Computed values

We ran LDA (VWN) on TiWC2 in R-3m, #166 and found that its density of electronic states g(E) within roughly 0.2 eV on either side of the Fermi level is 0.309 states/eV per atom and its average Fermi velocity is 6.050 10⁵ m/s.
We ran PBEsol on TiMoCN in R3m, #160 and found that its density of electronic states g(E) within roughly 0.2 eV on either side of the Fermi level is 0.398 states/eV per atom and its average Fermi velocity is 5.158 10⁵ m/s.
When hexagonal YPdAl in P-62m is calculated with PBEsol, the density of electronic states g(E) within roughly 0.2 eV on either side of the Fermi level is 0.727 states/eV per atom.
We ran PBEsol on Sn2Si3CGe4 in R3m, #160 (remark: doubtful) and found that its density of electronic states g(E) within roughly 0.2 eV on either side of the Fermi level is 0.159 states/eV per atom.
We ran WC on RuFe5Pt2 in Cmmm, #65 and found that its density of electronic states g(E) within roughly 0.2 eV on either side of the Fermi level is 1.345 states/eV per atom, its spin polarisation of the electronic states near the Fermi level is -9.07 % and its largest local magnetic moment (spin contribution) is 2.754 μ_B.
When Fe3Co2Mn in P-3m1, #164 (under biaxial strain of +1.5% in the (0001) plane) is calculated with PBEsol, the density of electronic states g(E) within roughly 0.2 eV on either side of the Fermi level is 0.966 states/eV per atom, the spin polarisation of the electronic states near the Fermi level is 31.26 %, the largest local magnetic moment (spin contribution) is 2.557 μ_B, the energy difference ΔE with respect to the unstrained lattice is 6.131 meV/atom and the average in-plane stress (tensile positive) is 6.026 GPa.
We ran PBEsol on Hf3WC4 in Pm-3m, #221 (in the Nb3WC4 lattice) and found that its density of electronic states g(E) within roughly 0.2 eV on either side of the Fermi level is 0.277 states/eV per atom.
When Nb2WMo in P2/m (-2.4% biaxial strain in the (100) plane) is calculated with LDA, the density of electronic states g(E) within roughly 0.2 eV on either side of the Fermi level is 0.577 states/eV per atom, the average Fermi velocity is 6.802 10⁵ m/s, the energy difference ΔE with respect to the unstrained lattice is 16.48 meV/atom and the average in-plane stress (tensile positive) is -7.005 GPa.
We ran LDA (VWN) on Ag7In3 in P3m1, #156 (+1.6% [0001] uniaxial strain, lateral dimensions fixed) and found that its density of electronic states g(E) within roughly 0.2 eV on either side of the Fermi level is 0.347 states/eV per atom.
We ran PBEsol on beta-tin Ge in I41/amd and found that its density of electronic states g(E) within roughly 0.2 eV on either side of the Fermi level is 0.389 states/eV per atom and its average Fermi velocity is 13.62 10⁵ m/s.
We ran GFN1-xTB (tight binding) on anti-CdI2-type Ti2O in P-3m1 and found that its density of electronic states g(E) within roughly 0.2 eV on either side of the Fermi level is 2.029 states/eV per atom and its average Fermi velocity is 0.802 10⁵ m/s.
When hcp Zn in P63/mmc is calculated with PBE, the density of electronic states g(E) within roughly 0.2 eV on either side of the Fermi level is 0.232 states/eV per atom and the average Fermi velocity is 12.80 10⁵ m/s.
When Sr2Pd2In in C2/c (+0.8% uniaxial strain along [001]) is calculated with PBEsol, the density of electronic states g(E) within roughly 0.2 eV on either side of the Fermi level is 0.425 states/eV per atom, the energy difference ΔE with respect to the unstrained lattice is 0.290 meV/atom and the uniaxial stress (tension positive) is 0.468 GPa.
When Pt2GeSi in Pmn21, #31 (uniaxial strain ∥ [010]: -0.75%) is calculated with PBEsol, the density of electronic states g(E) within roughly 0.2 eV on either side of the Fermi level is 0.229 states/eV per atom, the energy difference ΔE with respect to the unstrained lattice is 0.407 meV/atom and the uniaxial stress (tension positive) is -1.131 GPa.
When WMoGe2Si2 in Amm2, #38 (under biaxial strain of +1% in the (001) plane) is calculated with LDA (remark: doubtful), the density of electronic states g(E) within roughly 0.2 eV on either side of the Fermi level is 0.135 states/eV per atom.
We ran PBE on VMoS5 in I4mm (at 2 GPa) and found that its density of electronic states g(E) within roughly 0.2 eV on either side of the Fermi level is 0.644 states/eV per atom.
When ScVAs3I3 in Pm, #6 is calculated with PBE+D3(BJ), the density of electronic states g(E) within roughly 0.2 eV on either side of the Fermi level is 0.465 states/eV per atom, the spin polarisation of the electronic states near the Fermi level is 67.45 % and the largest local magnetic moment (spin contribution) is 2.019 μ_B.
We ran SCAN on NiPb3P4 in I-42m, #121 (at 4 gigapascals) and found that its density of electronic states g(E) within roughly 0.2 eV on either side of the Fermi level is 0.207 states/eV per atom.
We ran PBEsol on W3Mn3Pt2 in P-6m2, #187 (under biaxial strain of +1.5% in the (11-20) plane) and found that its density of electronic states g(E) within roughly 0.2 eV on either side of the Fermi level is 0.965 states/eV per atom, its energy difference ΔE with respect to the unstrained lattice is 8.968 meV/atom and its average in-plane stress (tensile positive) is 7.005 GPa.
When Si2CGe in P3m1, #156 is calculated with PBEsol, the density of electronic states g(E) within roughly 0.2 eV on either side of the Fermi level is 0.254 states/eV per atom and the average Fermi velocity is 5.606 10⁵ m/s.
We ran PBE on PtNiGe2 in Pmn21, #31 and found that its density of electronic states g(E) within roughly 0.2 eV on either side of the Fermi level is 0.300 states/eV per atom.
When MnAuNiIn in F-43m is calculated with PBE, the density of electronic states g(E) within roughly 0.2 eV on either side of the Fermi level is 0.566 states/eV per atom, the average Fermi velocity is 5.838 10⁵ m/s, the spin polarisation of the electronic states near the Fermi level is -29.38 % and the largest local magnetic moment (spin contribution) is 3.720 μ_B.
We ran WC on an isolated sheet of vanadium oxymonochloride (VOCl) (biaxial strain ε∥ = +2%) and found that its density of electronic states g(E) within roughly 0.2 eV on either side of the Fermi level is 0.851 states/eV per atom, its spin polarisation of the electronic states near the Fermi level is 100 % and its largest local magnetic moment (spin contribution) is 1.826 μ_B.
We ran r²SCAN on Ba2CuSe3 in P-6, #174 and found that its density of electronic states g(E) within roughly 0.2 eV on either side of the Fermi level is 0.997 states/eV per atom.
When CoNi2 in P-3m1, #164 (+6.75% shear, axes [1-100] and [0001]) is calculated with r2SCAN+rVV10, the density of electronic states g(E) within roughly 0.2 eV on either side of the Fermi level is 1.004 states/eV per atom, the average Fermi velocity is 3.584 10⁵ m/s, the spin polarisation of the electronic states near the Fermi level is -72.65 % and the largest local magnetic moment (spin contribution) is 1.921 μ_B.
When platinum (Pt) in Fm-3m, #225 is calculated with PBE, the density of electronic states g(E) within roughly 0.2 eV on either side of the Fermi level is 1.809 states/eV per atom, the average Fermi velocity is 4.262 10⁵ m/s, the Voigt–Reuss–Hill shear modulus is 64.02 GPa, the Hill-averaged Young's modulus is 177.3 GPa, the elastic stiffness c11 is 324.2 GPa and the elastic stiffness c12 is 223.7 GPa. Experimentally, it has a shear modulus of 61 GPa (polycrystal, 291 K, pure, cast), a Young's modulus of 171 GPa (fcc, 293 K, static), a C11 of 346.7 GPa (cubic, single crystal) and a C12 of 250.7 GPa (cubic, single crystal).
When Pd2InBi in Pmn21, #31 is calculated with MS2, the density of electronic states g(E) within roughly 0.2 eV on either side of the Fermi level is 0.429 states/eV per atom.
We ran LDA on Ag2Cu2Al in R3m, #160 (remark: doubtful: the k-mesh, or the interpolation on it, may be too coarse) and found that its density of electronic states g(E) within roughly 0.2 eV on either side of the Fermi level is 0.273 states/eV per atom.
We ran PBEsol on ZrTaCoSi2 in I-4m2, #119 and found that its density of electronic states g(E) within roughly 0.2 eV on either side of the Fermi level is 0.711 states/eV per atom, its spin polarisation of the electronic states near the Fermi level is -2.43 % and its largest local magnetic moment (spin contribution) is 1.083 μ_B.
We ran r2SCAN+rVV10 on PtPd2Ni3Si3 in Pm (-2% biaxial strain in the (001) plane) and found that its density of electronic states g(E) within roughly 0.2 eV on either side of the Fermi level is 0.205 states/eV per atom.
When rutile-type rhodium(IV) oxide is calculated with r²SCAN, the density of electronic states g(E) within roughly 0.2 eV on either side of the Fermi level is 0.589 states/eV per atom.
When ScTi3N4 in Pm-3m, #221 is calculated with LDA, the density of electronic states g(E) within roughly 0.2 eV on either side of the Fermi level is 0.386 states/eV per atom.